Simulation summary

rhombohedral double perovskite Ba<sub>2</sub>BiTaO<sub>6</sub>, -2% biaxial strain in the (10-10) plane
functional: r2SCAN meta-GGA
low-frequency dielectric constant: 80

tetragonal Cs<sub>2</sub>Ca<sub>2</sub>PAs (P4mm)
functional: r2SCAN meta-GGA
low-frequency dielectric constant: 11

Na2La2SeS3 (Cm)
functional: r2SCAN meta-GGA
low-frequency dielectric constant: 14

tetragonal Rb<sub>2</sub>Ca<sub>2</sub>SbBi (P4mm), -3% uniaxial strain along [100]
functional: r2SCAN meta-GGA
low-frequency dielectric constant: 10

MgZn4Se5 (I-4)
functional: r²SCAN+D3(BJ)-ATM
low-frequency dielectric constant: 9

Cs2AgRhCl6 (P-3m1), +1% biaxial strain in the (10-10) plane
functional: DFT (PBEsol)
low-frequency dielectric constant: 7

half-Heusler NbIrSn
functional: DFT (PBEsol)
remark: doubtful
low-frequency dielectric constant: 32

moissanite-6H (SiC)
functional: DFT (PBEsol)
low-frequency dielectric constant: 11
experiment: static permittivity 10 (6H, 300 K)

cubic MgHfIrGa (F-43m)
functional: DFT (PBEsol)
remark: doubtful
low-frequency dielectric constant: 34

monoclinic Sr<sub>2</sub>YAgSe<sub>4</sub> (P2/m), at 2 GPa
functional: r2SCAN meta-GGA
low-frequency dielectric constant: 16

tetragonal LiHg<sub>2</sub>AlSe<sub>4</sub> (I-4)
functional: r2SCAN meta-GGA
low-frequency dielectric constant: 14

rhombohedral Ga<sub>2</sub>ZnGeO<sub>6</sub> (R3)
functional: r²SCAN+D3(BJ)-ATM
low-frequency dielectric constant: 14